Simulation summary

compound & system & method & remark & result \\
\hline
SiHF$_2$/W(110) adsorption system & - & rev-vdW-DF2 & - & nearest-neighbour F_ads–W_surf distance 2.44 Å; nearest-neighbour Si_ads–W_surf distance 2.50 Å; nearest-neighbour H_ads–W_surf distance 1.83 Å; longest F-Si bond length in the adsorbate 1.70 Å; silicon–hydrogen bond length in the adsorbate 1.70 Å \\
atomic F adsorbed on bare tetragonal W2N(001), of the β-Mo2N type & coverage 0.68 per nm² & vdW-DF2 & may include a relaxation of the slab itself; the clean slab may have lower forms; the surface is metastable, as it has a lower form; a bond of the surface opens & shortest interfacial F-W bond, adsorbate F to substrate W 1.98 Å \\